1. tetragonal Al2SiS (space group I-42d): PET-OMat-S (machine-learned potential) G_Hill 35.63 GPa, Young's modulus E in the Hill approximation 90.31 GPa, elastic stiffness coefficient c11 95.81 GPa, elastic stiffness coefficient c12 51.96 GPa, elastic stiffness coefficient c13 46.16 GPa, elastic stiffness coefficient c33 102.5 GPa
2. monoclinic ordered Ga0.5Al0.5BP2 (space group Cm): r²SCAN+D3(BJ)-ATM harmonic average of the effective mass of holes over crystal directions 0.292 mₑ